Within PBEsol, rhombohedral BaSrF2 (space group R-3m, #166) is found to have an elastic constant C13 of 23.93 GPa, an elastic constant C33 of 64.20 GPa, an elastic constant C44 of 16.88 GPa, a Poisson's ratio (Hill average) of 0.311, a longitudinal speed of sound in a polycrystal of 3.856 km/s and a transverse speed of sound in a polycrystal of 2.020 km/s.
tetragonal CsAgH3 (space group I4/mmm, #139) was studied in PBEsol, where its elastic constant C13 equals 13.74 GPa, its elastic constant C33 equals 22.39 GPa, its elastic constant C44 equals 12.52 GPa, its Poisson's ratio (Hill average) equals 0.298, its longitudinal speed of sound in a polycrystal equals 2.177 km/s and its transverse speed of sound in a polycrystal equals 1.167 km/s.
Ga4AlP3As2 (space group R3m) was studied in PBEsol, where its elastic constant C13 equals 38.10 GPa, its elastic constant C33 equals 159.7 GPa, its elastic constant C44 equals 41.94 GPa, its Poisson's ratio (Hill average) equals 0.249, its Vickers hardness (empirical estimate) equals 7.181 GPa and its longitudinal speed of sound in a polycrystal equals 5.749 km/s.
Within HSE06, trigonal NaIrTe2 (space group P-3m1, #164) is found to have an elastic constant C13 of 30.21 GPa, an elastic constant C33 of 51.88 GPa, an elastic constant C44 of 21.19 GPa, a Poisson's ratio (Hill average) of 0.261, a longitudinal speed of sound in a polycrystal of 3.429 km/s and a transverse speed of sound in a polycrystal of 1.949 km/s.
Within HISS, Na2HgSiSe4 (space group I-42m) is found to have an elastic constant C13 of 13.26 GPa, an elastic constant C33 of 92.20 GPa, an elastic constant C44 of 9.70 GPa, a Poisson's ratio (Hill average) of 0.315, a longitudinal speed of sound in a polycrystal of 3.020 km/s and a transverse speed of sound in a polycrystal of 1.569 km/s.
Within r2SCAN, rhombohedral La2SrSnO6 (space group R-3, #148) is found to have an elastic constant C13 of 35.79 GPa, an elastic constant C33 of 140.1 GPa, an elastic constant C44 of 40.73 GPa, a Poisson's ratio (Hill average) of 0.273, a longitudinal speed of sound in a polycrystal of 5.108 km/s and a transverse speed of sound in a polycrystal of 2.853 km/s.
WSi (space group P4/nmm) was studied in r2SCAN, where its elastic constant C13 equals 176.6 GPa, its elastic constant C33 equals 458.1 GPa, its elastic constant C44 equals 221.0 GPa, its Poisson's ratio (Hill average) equals 0.221, its longitudinal speed of sound in a polycrystal equals 6.247 km/s and its transverse speed of sound in a polycrystal equals 3.741 km/s.
tetragonal NbRh2Pd (space group P4/mmm, #123) was studied in HSE06, where its elastic constant C13 equals 200.7 GPa, its elastic constant C33 equals 395.9 GPa, its elastic constant C44 equals 159.6 GPa, its Poisson's ratio (Hill average) equals 0.290, its longitudinal speed of sound in a polycrystal equals 6.123 km/s and its transverse speed of sound in a polycrystal equals 3.330 km/s.
hexagonal IrGe (space group P63/mmc, #194) was studied in LDA, where its elastic constant C13 equals 162.3 GPa, its elastic constant C33 equals 463.1 GPa, its elastic constant C44 equals 126.6 GPa, its Poisson's ratio (Hill average) equals 0.346, its longitudinal speed of sound in a polycrystal equals 4.798 km/s and its transverse speed of sound in a polycrystal equals 2.330 km/s.
tetragonal BeCdGe2As4 (space group I-4, #82) was studied in PBEsol, where its elastic constant C13 equals 49.45 GPa, its elastic constant C33 equals 103.7 GPa, its elastic constant C44 equals 49.43 GPa, its Poisson's ratio (Hill average) equals 0.260, its longitudinal speed of sound in a polycrystal equals 4.725 km/s and its transverse speed of sound in a polycrystal equals 2.691 km/s.
Within PBEsol, tetragonal NaBiF4 (space group I41/amd, #141) is found to have an elastic constant C13 of 39.21 GPa, an elastic constant C33 of 135.7 GPa, an elastic constant C44 of 24.00 GPa, a Poisson's ratio (Hill average) of 0.322, a longitudinal speed of sound in a polycrystal of 4.006 km/s and a transverse speed of sound in a polycrystal of 2.053 km/s.
Within PBEsol, trigonal MgZn2Se3 (space group P3m1, #156) is found to have an elastic constant C13 of 36.48 GPa, an elastic constant C33 of 103.7 GPa, an elastic constant C44 of 17.68 GPa, a Poisson's ratio (Hill average) of 0.330, a longitudinal speed of sound in a polycrystal of 4.362 km/s and a transverse speed of sound in a polycrystal of 2.196 km/s.
Within LDA, NaBeP (space group P-6m2) is found to have an elastic constant C13 of 6.67 GPa, an elastic constant C33 of 80.97 GPa, an elastic constant C44 of 14.30 GPa, a Poisson's ratio (Hill average) of 0.236, a longitudinal speed of sound in a polycrystal of 7.108 km/s and a transverse speed of sound in a polycrystal of 4.178 km/s.
tetragonal KHBr2 (space group I4/mcm, #140) was studied in PBEsol, where its elastic constant C13 equals 7.02 GPa, its elastic constant C33 equals 17.35 GPa, its elastic constant C44 equals 5.40 GPa, its Poisson's ratio (Hill average) equals 0.270, its longitudinal speed of sound in a polycrystal equals 2.749 km/s and its transverse speed of sound in a polycrystal equals 1.544 km/s.
tetragonal K2GaH5 (space group P4/mmm, #123) was studied in N12, where its elastic constant C13 equals 10.83 GPa, its elastic constant C33 equals 64.88 GPa, its elastic constant C44 equals 16.05 GPa, its Poisson's ratio (Hill average) equals 0.206, its longitudinal speed of sound in a polycrystal equals 4.561 km/s and its transverse speed of sound in a polycrystal equals 2.775 km/s.
SrPt2Al (space group R-3m) was studied in PBEsol, where its elastic constant C13 equals 45.41 GPa, its elastic constant C33 equals 92.75 GPa, its elastic constant C44 equals 25.31 GPa, its Drude plasma energy (mean over directions) equals 5.000 eV, its Drude plasma energy (in the basal plane) equals 5.755 eV and its Drude plasma energy (along c) equals 2.962 eV.